Relaxed structures from a DFT study of these cases:
- N on Si's site with added H near the interface of Si3N4 on Si(001)
- N on Si's site near the interface of Si3N4 on Si(001)

They can include metastable forms and reference structures, such as a clean host or a free molecule. Learned potentials proposed many of the starting structures, and made any amorphous part.

A periodic cell (H19N73Si162), relaxed in r2SCAN:
254
Lattice="11.5491 0 0 0 11.5491 0 0.5542 0.4135 28.1478" pbc="T T T"
N 6.844 3.537 0.023
N 11.38 5.057 0.122
Si 6.562 8.96 0.058
N 6.547 10.646 0.134
H 0.067 6.025 0.307
N 4.025 3.96 0.462
N 4.147 0.241 0.582
Si 9.707 0.451 0.82
Si 9.903 4.56 1
Si 9.728 8.463 0.959
Si 2.472 3.476 1.157
Si 5.628 3.794 1.214
Si 2.541 11.52 1.244
Si 2.826 7.699 1.332
Si 5.633 11.411 1.423
Si 5.222 7.813 1.553
Si 9.971 2.35 2.231
Si 2.129 5.645 2.365
Si 9.768 6.378 2.401
Si 5.89 5.784 2.525
Si 9.642 10.171 2.5
Si 5.994 1.901 2.577
Si 2.176 9.61 2.575
Si 2.274 1.795 2.705
Si 5.721 9.653 2.936
Si 8.044 2.102 3.727
Si 0.189 6.003 3.719
Si 0.21 2.093 3.795
Si 7.88 5.994 3.795
Si 0.115 9.816 3.777
Si 3.976 5.715 3.907
Si 7.834 9.774 3.965
Si 4.153 1.87 4.059
Si 3.85 9.663 4.234
Si 0.206 4.04 5.119
Si 7.953 4.003 5.124
Si 0.19 0.154 5.194
Si 7.912 0.197 5.229
Si 0.189 7.857 5.167
Si 4.067 3.856 5.311
Si 3.969 7.627 5.349
Si 7.862 7.812 5.276
Si 4.023 11.601 5.496
Si 9.858 3.957 6.519
Si 2.086 3.934 6.576
Si 6.049 3.919 6.561
Si 2.041 7.747 6.647
Si 9.833 7.761 6.577
Si 9.837 11.631 6.596
Si 2.034 0.109 6.696
Si 5.949 7.724 6.651
Si 6.033 11.634 6.687
Si 9.86 2.04 7.914
Si 9.857 5.826 7.947
Si 2.07 2.049 7.999
Si 6.01 2.035 7.988
Si 2.087 5.814 7.987
Si 6.01 5.777 7.991
Si 2.093 9.674 7.992
Si 5.998 9.661 7.995
Si 9.841 9.673 7.962
Si 4.042 2.018 9.306
Si 7.961 2.007 9.302
Si 4.045 5.771 9.313
Si 7.951 5.773 9.335
Si 7.923 9.625 9.348
Si 4.045 9.658 9.324
Si 11.724 2.013 9.367
Si 0.196 5.779 9.369
Si 0.198 9.631 9.373
Si 4.047 11.614 10.627
Si 7.958 11.616 10.619
Si 4.003 3.88 10.749
Si 7.972 3.867 10.745
Si 0.223 7.677 10.743
Si 4.088 7.686 10.659
Si 7.943 7.672 10.704
Si 0.209 11.598 10.667
Si 11.753 3.893 10.788
Si 6.008 11.653 11.916
Si 5.983 3.9 12.02
Si 6.002 7.681 12.047
Si 9.848 11.526 12.019
Si 2.144 11.58 12.012
Si 2.204 7.616 12.053
Si 9.839 7.645 12.099
Si 2.098 3.793 12.211
Si 9.874 3.814 12.189
Si 6.146 9.721 13.211
Si 5.915 1.983 13.342
Si 2.172 9.6 13.259
Si 9.945 9.6 13.368
Si 9.909 1.804 13.478
Si 5.98 5.748 13.479
Si 9.815 5.753 13.544
Si 2.059 1.803 13.587
Si 2.175 5.74 13.563
Si 4.199 9.839 14.428
Si 7.865 1.906 14.589
Si 7.998 9.669 14.674
Si 0.328 9.771 14.671
Si 4.056 2.02 14.835
Si 11.76 5.729 14.898
Si 7.854 5.753 14.912
Si 4.127 5.676 14.993
Si 11.701 1.577 15.081
Si 4.462 7.976 15.735
Si 11.811 7.836 16.008
H 2.019 10.812 15.991
Si 4.15 11.576 16.045
Si 7.981 11.627 15.998
Si 7.837 3.679 16.094
Si 11.683 3.69 16.12
Si 7.896 7.797 16.133
N 11.472 0.607 16.626
Si 3.978 3.696 16.59
N 2.553 11.32 16.718
Si 2.51 7.819 16.8
H 9.794 9.742 17.085
Si 9.835 0.75 17.332
Si 9.747 3.207 17.344
Si 9.845 8.257 17.316
Si 6.037 8.424 17.445
Si 6.106 11.596 17.428
Si 1.289 0.348 17.733
Si 6.142 3.168 17.666
Si 1.737 3.424 17.804
N 6.087 10.013 18.208
N 2.889 7.389 18.38
N 6.271 1.494 18.489
N 1.519 1.838 18.615
H 6.386 6.463 18.663
N 5.769 7.273 18.711
H 11.755 7.515 18.671
N 9.741 4.101 18.907
N 6.589 4.329 18.956
N 1.257 4.693 18.971
H 6.777 9.961 18.97
Si 4.266 6.847 19.377
Si 1.482 7.617 19.363
N 3.965 5.152 19.452
Si 9.892 11.199 19.483
Si 9.748 8.743 19.65
N 11.066 9.887 19.63
Si 8.168 4.117 19.701
Si 11.264 4.377 19.787
Si 1.124 10.458 19.764
N 8.656 10.12 20.113
Si 0.692 1.502 20.168
Si 6.387 1.711 20.241
Si 5.301 4.327 20.201
N 1.996 9.069 20.177
N 10.585 0.933 20.346
Si 2.379 5.119 20.266
H 9.936 1.704 20.483
N 7.787 2.664 20.648
N 5.063 2.735 20.708
N 0.409 3.065 20.698
N 1.726 6.655 20.715
H 3.957 10.438 20.9
N 9.175 7.807 21.001
N 1.493 11.689 20.964
N 8.326 5.101 21.118
N 4.182 7.298 21.127
H 6.021 8.662 21.159
N 10.91 5.209 21.299
Si 2.647 8.016 21.396
N 5.973 0.619 21.548
H 6.483 5.792 21.622
Si 8.27 9.269 21.614
N 5.697 5.155 21.672
Si 9.519 6.224 21.704
N 2.968 4.564 21.811
N 6.55 9.278 21.775
N 3.939 10.517 21.919
Si 8.248 3.644 22.027
Si 11.194 3.624 22.088
Si 4.865 1.862 22.188
Si 4.227 5.83 22.204
Si 5.657 10.643 22.333
Si 2.614 11.61 22.302
N 3.149 1.707 22.392
N 9.748 2.876 22.415
H 11.492 8.914 22.501
Si 2.464 3.24 22.828
H 11.004 11.657 22.819
N 11.252 8.059 22.991
N 2.349 8.279 22.989
N 0.787 3.146 23.232
N 8.924 9.603 23.231
N 9.255 6.477 23.44
N 7.94 3.865 23.741
N 5.42 2.092 23.842
Si 1.089 7.539 23.825
Si 9.783 8.144 23.826
N 10.869 11.577 23.828
N 8.202 1.008 23.88
Si 9.076 2.484 23.933
N 4.18 6.064 23.917
N 2.097 10.96 23.864
N 6.03 10.887 24.034
N 1.344 5.903 24.066
H 4.391 7.976 24.239
Si 9.202 11.137 24.188
Si 2.647 9.352 24.29
N 3.065 3.633 24.365
Si 6.569 0.943 24.475
H 0.566 5.42 24.509
Si 8.358 5.382 24.503
N 4.271 8.893 24.662
Si 2.792 5.303 24.756
Si 0.766 11.616 24.805
Si 11.967 2.825 24.852
N 7.011 6.358 24.899
Si 5.456 5.718 25.021
N 10.262 2.58 25.085
Si 4.43 2.866 25.075
N 1.384 8.511 25.249
Si 5.531 9.815 25.299
N 10.086 8.448 25.541
N 1.26 1.561 25.558
N 5.204 4.212 25.787
N 11.93 4.173 25.904
N 8.786 10.876 25.862
N 9.093 4.944 26.028
N 6.563 1.058 26.219
Si 11.658 9.077 26.236
N 11.864 10.761 26.16
N 3.903 1.789 26.322
Si 10.294 3.793 26.262
N 6.969 8.876 26.294
Si 8.808 9.262 26.356
N 2.786 5.405 26.501
Si 6.745 7.118 26.464
N 4.721 10.626 26.528
N 5.16 6.584 26.582
Si 5.014 0.682 27.009
Si 2.284 1.762 26.958
H 4.017 10.086 27.014
Si 7.986 0.415 27.052
Si 4.418 5.12 27.082
Si 1.398 4.628 27.177
H 10.25 3.286 27.632
Si 8.558 5.109 27.7
N 7.758 6.605 27.711
Si 11.991 11.089 27.84
N 9.032 1.337 27.926
N 2.036 3.225 27.947
H 2.994 8.279 28.049
N 11.612 9.248 28.01
N 2.027 11.911 28
H 7.754 2.988 28.12
H 8.363 7.329 28.089
N 8.846 9.015 28.062

A periodic cell (H19N73Si162), relaxed in r2SCAN:
254
Lattice="11.5491 0 0 0 11.5491 0 0.5542 0.4135 28.1478" pbc="T T T"
N 6.845 3.539 0.007
N 11.379 5.058 0.098
Si 6.554 8.962 0.05
N 6.536 10.648 0.118
H 0.078 6.019 0.299
N 4.026 3.96 0.443
N 4.14 0.244 0.567
Si 9.701 0.449 0.819
Si 9.905 4.559 0.982
Si 9.721 8.463 0.955
Si 2.472 3.478 1.142
Si 5.628 3.797 1.199
Si 2.534 11.524 1.233
Si 2.822 7.705 1.33
Si 5.627 11.414 1.413
Si 5.218 7.814 1.546
Si 9.968 2.351 2.226
Si 2.128 5.647 2.355
Si 9.767 6.375 2.388
Si 5.89 5.784 2.514
Si 9.639 10.168 2.502
Si 5.992 1.905 2.567
Si 2.173 9.615 2.578
Si 2.271 1.799 2.695
Si 5.719 9.656 2.929
Si 8.039 2.104 3.725
Si 0.187 6.002 3.712
Si 0.208 2.094 3.792
Si 7.88 5.993 3.784
Si 0.112 9.815 3.785
Si 3.975 5.714 3.896
Si 7.829 9.775 3.97
Si 4.152 1.871 4.052
Si 3.852 9.663 4.237
Si 0.206 4.043 5.116
Si 7.951 4.009 5.121
Si 0.188 0.158 5.201
Si 7.91 0.201 5.234
Si 0.184 7.847 5.173
Si 4.066 3.858 5.303
Si 3.969 7.619 5.347
Si 7.859 7.803 5.276
Si 4.026 11.605 5.498
Si 9.857 3.959 6.517
Si 2.088 3.936 6.572
Si 6.044 3.931 6.558
Si 2.043 7.735 6.65
Si 9.825 7.747 6.587
Si 9.833 11.636 6.606
Si 2.038 0.111 6.701
Si 5.948 7.705 6.655
Si 6.034 11.643 6.7
Si 9.857 2.052 7.922
Si 2.075 2.058 8.002
Si 6.013 2.061 7.992
Si 2.091 5.804 8.001
Si 6.004 5.766 8.022
Si 9.847 5.81 7.969
Si 5.999 9.648 7.983
Si 2.098 9.666 7.988
Si 9.837 9.667 7.961
Si 4.048 2.047 9.313
Si 7.957 2.042 9.316
Si 4.053 9.647 9.319
Si 7.915 9.606 9.343
Si 11.727 2.025 9.368
Si 7.945 5.734 9.378
Si 0.197 5.764 9.38
Si 4.037 5.76 9.354
Si 0.2 9.622 9.364
Si 0.214 11.597 10.64
Si 4.072 11.621 10.586
Si 7.928 11.624 10.568
Si 0.229 7.67 10.739
Si 4.087 7.69 10.685
Si 7.938 7.65 10.712
Si 3.99 3.875 10.814
Si 11.754 3.888 10.819
Si 7.971 3.847 10.852
Si 9.813 11.542 11.936
Si 6.011 11.656 11.906
Si 2.176 11.617 11.95
Si 5.952 3.87 12.129
Si 2.193 7.61 12.076
Si 9.846 7.593 12.09
Si 6.008 7.655 12.071
Si 2.069 3.804 12.283
Si 9.925 3.806 12.284
Si 2.232 9.65 13.191
Si 9.889 9.604 13.247
Si 6.173 9.72 13.182
Si 5.856 1.907 13.431
Si 9.939 1.729 13.499
Si 2.004 1.765 13.604
Si 2.161 5.771 13.632
Si 5.965 5.756 13.563
Si 9.904 5.779 13.638
Si 4.242 9.791 14.401
Si 0.299 9.926 14.46
Si 7.876 1.878 14.586
Si 8.016 9.676 14.652
Si 11.716 0.789 14.889
Si 3.941 1.881 14.948
Si 7.897 5.753 14.935
Si 4.093 5.708 15.071
Si 11.831 5.89 15.077
Si 4.346 7.996 15.801
Si 11.741 3.634 15.973
Si 8.013 11.614 16.007
Si 7.887 3.651 16.088
Si 7.921 7.82 16.129
Si 0.419 8.189 16.106
Si 4.08 11.376 16.139
Si 3.959 3.647 16.6
N 11.538 0.407 16.666
Si 2.609 8.828 17.032
N 2.68 10.698 17.083
H 9.666 9.879 17.246
Si 9.904 0.745 17.311
Si 9.853 3.211 17.281
Si 9.882 8.386 17.271
Si 6.042 8.438 17.423
Si 6.115 11.572 17.416
Si 6.157 3.154 17.629
Si 1.713 3.322 17.739
Si 1.341 11.652 17.761
N 6.103 10.011 18.217
N 2.987 7.682 18.374
N 6.281 1.481 18.464
N 1.515 1.688 18.567
H 6.394 6.467 18.636
H 11.791 7.528 18.647
N 5.82 7.306 18.72
N 9.77 4.085 18.866
N 6.614 4.323 18.913
N 1.299 4.614 18.926
H 6.774 9.95 18.991
Si 4.274 6.941 19.336
Si 1.543 7.636 19.299
N 3.999 5.221 19.392
Si 9.778 11.26 19.499
Si 9.614 8.71 19.6
Si 8.193 4.098 19.651
Si 11.293 4.365 19.739
Si 1.149 10.443 19.837
N 10.991 9.922 19.955
Si 0.673 1.479 20.132
Si 5.319 4.359 20.144
N 8.58 10.118 20.105
Si 6.382 1.717 20.207
Si 2.429 5.096 20.186
N 1.912 9.046 20.281
N 10.54 0.935 20.379
H 9.935 1.734 20.55
N 7.797 2.65 20.612
N 1.759 6.618 20.621
N 5.071 2.762 20.672
N 0.407 3.041 20.657
H 3.936 10.408 20.907
N 9.122 7.796 20.979
H 10.864 9.974 20.975
N 1.463 11.694 20.99
N 8.341 5.087 21.073
N 4.192 7.314 21.13
H 5.953 8.627 21.221
N 10.927 5.207 21.257
Si 2.626 7.953 21.402
N 5.964 0.628 21.52
N 5.721 5.166 21.629
H 6.486 5.827 21.568
Si 8.214 9.25 21.623
Si 9.521 6.204 21.667
N 2.991 4.56 21.761
N 6.507 9.27 21.789
N 3.927 10.527 21.921
Si 8.246 3.639 21.989
Si 11.202 3.622 22.047
Si 4.869 1.882 22.155
Si 4.247 5.83 22.169
Si 5.639 10.661 22.323
Si 2.616 11.62 22.309
N 3.154 1.713 22.364
N 9.752 2.88 22.385
H 11.548 8.999 22.678
Si 2.471 3.251 22.789
H 10.979 11.752 22.817
N 11.257 8.077 22.991
N 2.349 8.236 22.997
N 0.792 3.147 23.197
N 8.92 9.598 23.209
N 9.267 6.471 23.408
N 7.942 3.866 23.707
N 5.421 2.1 23.816
Si 1.083 7.52 23.839
Si 9.779 8.136 23.817
N 10.863 11.569 23.815
N 8.201 1.013 23.859
Si 9.077 2.49 23.903
N 4.191 6.051 23.888
N 2.09 10.949 23.857
N 6.024 10.899 24.022
N 1.34 5.885 24.051
H 4.403 7.979 24.214
Si 9.193 11.14 24.177
N 3.064 3.63 24.335
Si 2.646 9.336 24.277
Si 6.567 0.953 24.458
H 0.577 5.395 24.516
Si 8.361 5.378 24.476
N 4.273 8.89 24.648
Si 2.802 5.299 24.73
Si 11.974 2.828 24.822
Si 0.761 11.613 24.797
N 7.018 6.359 24.874
Si 5.462 5.713 24.997
N 10.267 2.582 25.051
Si 4.428 2.865 25.05
N 1.378 8.507 25.249
Si 5.528 9.82 25.284
N 1.258 1.561 25.536
N 10.075 8.448 25.53
N 5.206 4.208 25.765
N 8.776 10.876 25.846
N 11.931 4.168 25.884
N 9.093 4.936 26.003
N 11.85 10.761 26.15
N 6.56 1.065 26.203
Si 10.296 3.785 26.238
Si 11.65 9.077 26.233
N 3.899 1.789 26.3
N 6.964 8.877 26.278
Si 8.798 9.264 26.348
Si 6.748 7.118 26.442
N 2.789 5.4 26.476
N 4.716 10.63 26.512
N 5.165 6.579 26.557
Si 2.282 1.762 26.941
Si 7.98 0.417 27.041
Si 5.01 0.686 26.994
H 4.024 10.085 27.009
Si 4.421 5.116 27.06
Si 1.401 4.627 27.156
H 10.246 3.274 27.606
Si 8.561 5.106 27.678
N 7.764 6.605 27.685
Si 11.984 11.091 27.833
N 9.031 1.331 27.915
N 2.037 3.225 27.929
H 2.99 8.291 28.046
N 11.604 9.25 28.003
N 2.022 11.912 27.985
H 7.754 2.99 28.107
H 8.361 7.329 28.075
N 8.84 9.02 28.053

A periodic cell (H19N73Si162, charge -1, net moment 1 μB), relaxed in r2SCAN:
254
Lattice="11.5491 0 0 0 11.5491 0 0.5542 0.4135 28.1478" pbc="T T T"
N 6.861 3.526 0.024
Si 6.57 8.941 0.033
N 11.402 5.025 0.092
N 6.562 10.629 0.117
H 0.101 5.991 0.274
N 4.04 3.941 0.455
N 4.162 0.219 0.558
Si 9.72 0.446 0.799
Si 9.925 4.547 0.98
Si 9.735 8.458 0.952
Si 2.484 3.461 1.141
Si 5.641 3.793 1.211
Si 2.555 11.515 1.228
Si 2.829 7.711 1.335
Si 5.649 11.406 1.403
Si 5.227 7.822 1.547
Si 9.975 2.353 2.223
Si 2.137 5.653 2.359
Si 9.78 6.376 2.381
Si 5.896 5.795 2.519
Si 9.647 10.182 2.483
Si 5.997 1.906 2.575
Si 2.177 9.628 2.576
Si 2.281 1.798 2.7
Si 5.728 9.668 2.929
Si 8.043 2.138 3.731
Si 0.194 6.033 3.716
Si 0.215 2.124 3.792
Si 7.887 6.026 3.787
Si 0.113 9.859 3.778
Si 3.981 5.75 3.906
Si 7.84 9.821 3.958
Si 4.157 1.912 4.063
Si 3.854 9.71 4.226
Si 7.949 4.048 5.135
Si 0.203 4.077 5.124
Si 0.179 0.2 5.207
Si 7.909 0.242 5.236
Si 0.181 7.9 5.162
Si 4.069 3.904 5.324
Si 3.966 7.678 5.34
Si 7.866 7.861 5.262
Si 4.016 0.097 5.499
Si 9.853 4.013 6.535
Si 9.824 0.15 6.62
Si 2.082 3.997 6.586
Si 6.047 3.998 6.591
Si 2.036 7.815 6.638
Si 5.949 7.804 6.632
Si 9.825 7.826 6.58
Si 2.029 0.172 6.704
Si 6.024 0.15 6.693
Si 2.058 2.116 8.014
Si 5.992 2.1 8.001
Si 9.83 2.112 7.956
Si 2.078 5.895 7.987
Si 6.008 5.895 8.002
Si 9.846 5.898 7.954
Si 2.084 9.739 7.999
Si 5.988 9.729 8.001
Si 9.825 9.74 7.977
Si 4.029 2.106 9.328
Si 7.915 2.096 9.35
Si 4.035 5.903 9.315
Si 4.035 9.738 9.335
Si 11.713 2.098 9.391
Si 0.186 5.883 9.372
Si 7.947 5.897 9.356
Si 0.187 9.713 9.383
Si 7.904 9.712 9.367
Si 4.036 11.691 10.642
Si 4.005 4.015 10.722
Si 4.059 7.797 10.712
Si 7.918 11.689 10.662
Si 11.757 11.674 10.688
Si 7.863 4 10.759
Si 11.732 4.009 10.785
Si 0.215 7.779 10.77
Si 7.95 7.791 10.76
Si 9.84 11.639 12.032
Si 2.143 11.666 12.039
Si 5.968 11.703 11.974
Si 9.791 3.985 12.108
Si 5.893 4.052 12.122
Si 5.99 7.742 12.079
Si 2.16 7.756 12.129
Si 2.125 3.997 12.157
Si 9.867 7.827 12.176
Si 6.085 9.745 13.255
Si 2.146 2.014 13.44
Si 9.843 2.001 13.368
Si 5.866 2.064 13.359
Si 2.264 9.738 13.38
Si 9.701 5.879 13.518
Si 9.982 9.805 13.521
Si 2.159 5.876 13.626
Si 5.789 5.916 13.641
Si 7.85 2.008 14.561
Si 4.255 9.584 14.638
Si 7.954 9.721 14.688
Si 11.758 1.989 14.754
Si 11.657 5.834 14.806
Si 4.019 2.034 14.868
Si 7.758 5.859 14.929
Si 0.442 9.732 14.881
Si 3.928 5.973 15.298
Si 7.905 11.702 15.936
Si 11.619 3.873 16.038
Si 11.594 7.761 16.033
Si 4.234 11.533 15.967
Si 7.805 3.76 16.08
Si 7.695 7.885 16.16
N 0.924 10.732 16.263
Si 3.932 3.703 16.594
Si 3.731 8.172 16.672
Si 11.816 0.726 16.791
Si 2.498 10.324 16.924
H 9.716 9.763 17.124
Si 9.729 3.221 17.291
Si 9.691 8.267 17.3
Si 9.582 0.76 17.407
Si 6.109 11.658 17.399
Si 6.126 3.202 17.65
Si 1.659 3.313 17.646
Si 5.899 8.553 17.57
N 0.974 1.708 18.206
N 3.23 7.47 18.316
H 0.555 7.651 18.314
N 6.191 10.147 18.266
N 6.269 1.537 18.456
N 2.283 10.786 18.547
N 9.799 4.079 18.866
N 6.66 4.314 18.945
N 1.337 4.53 18.889
N 5.903 7.412 18.9
H 6.976 10.111 18.927
H 2.997 11.429 18.862
H 6.752 6.908 19.114
Si 1.755 7.595 19.159
N 4.089 5.099 19.415
Si 4.395 6.817 19.416
Si 9.878 11.171 19.448
N 11.169 9.955 19.47
Si 9.884 8.718 19.619
Si 8.231 4.088 19.669
Si 11.341 4.311 19.733
Si 1.272 10.308 19.838
Si 0.58 1.406 19.99
Si 2.49 4.992 20.138
N 8.754 10.034 20.113
Si 6.428 1.692 20.207
Si 5.396 4.292 20.189
N 10.522 0.869 20.363
N 1.919 8.882 20.353
H 9.876 1.64 20.513
N 1.786 6.503 20.484
N 7.834 2.636 20.621
N 0.449 2.957 20.614
N 5.111 2.706 20.698
H 3.915 10.144 20.94
N 1.49 11.684 20.888
N 9.309 7.762 20.983
H 6.148 8.745 20.955
N 8.399 5.07 21.092
N 4.188 7.177 21.186
N 10.991 5.123 21.264
Si 2.591 7.767 21.406
N 6.021 0.584 21.513
Si 8.342 9.204 21.591
N 5.77 5.082 21.689
H 6.513 5.77 21.656
Si 9.616 6.165 21.678
N 6.612 9.238 21.719
N 3.001 4.487 21.758
N 3.972 10.475 21.903
Si 11.251 3.526 22.02
Si 8.293 3.613 21.997
Si 4.91 1.814 22.158
Si 4.268 5.731 22.194
Si 2.631 11.572 22.228
Si 5.697 10.599 22.276
N 3.197 1.645 22.362
N 9.787 2.832 22.389
H 11.557 8.824 22.497
Si 2.501 3.175 22.783
H 11.018 11.613 22.79
N 11.29 7.991 23.008
N 2.375 8.123 23.003
N 0.824 3.068 23.19
N 8.955 9.54 23.226
N 9.3 6.418 23.421
N 7.979 3.816 23.715
N 5.455 2.046 23.818
Si 9.813 8.088 23.82
N 2.093 10.887 23.79
N 10.888 11.532 23.8
N 8.232 0.958 23.854
Si 9.11 2.433 23.898
N 4.21 5.982 23.907
Si 1.106 7.46 23.868
N 6.062 10.835 23.992
N 1.357 5.822 24.07
H 4.429 7.934 24.194
Si 2.67 9.282 24.224
Si 9.228 11.087 24.166
N 3.092 3.569 24.331
Si 6.598 0.891 24.439
H 0.59 5.32 24.508
Si 8.392 5.331 24.476
N 4.293 8.84 24.635
Si 2.822 5.234 24.732
Si 11.995 2.768 24.814
Si 0.794 11.561 24.763
N 7.043 6.307 24.88
Si 4.46 2.814 25.046
Si 5.488 5.658 25.003
N 10.289 2.525 25.061
N 1.414 8.468 25.255
Si 5.546 9.776 25.258
N 1.293 1.508 25.522
N 10.11 8.404 25.539
N 5.233 4.154 25.776
N 8.814 10.839 25.846
N 11.955 4.107 25.884
N 9.117 4.889 26.011
N 11.892 10.727 26.135
N 6.583 1.01 26.186
Si 10.318 3.733 26.24
Si 11.683 9.045 26.227
N 3.925 1.744 26.297
N 6.989 8.84 26.275
Si 8.829 9.226 26.342
Si 6.771 7.078 26.438
N 2.812 5.35 26.477
N 4.745 10.583 26.5
N 5.19 6.533 26.561
Si 2.307 1.725 26.928
Si 5.036 0.639 26.982
H 4.016 10.051 26.956
Si 8.007 11.934 27.027
Si 4.442 5.073 27.06
Si 1.419 4.583 27.151
H 10.283 3.256 27.621
Si 8.584 5.08 27.679
N 7.789 6.579 27.686
Si 12.006 11.073 27.814
N 9.042 1.319 27.901
N 2.059 3.188 27.929
N 11.621 9.239 28.003
N 2.044 11.887 27.983
H 7.757 2.972 28.118
H 8.387 7.307 28.067
H 2.998 8.298 28.052
N 8.856 8.995 28.052
